DFT results

Na3Ga(HPO4)(PO4)(OH) (space group No. 12); r2SCAN; me*: 0.50 m_0
TlPdPS4 (space group No. 140); r2SCAN+rVV10; me*: 0.80 m_0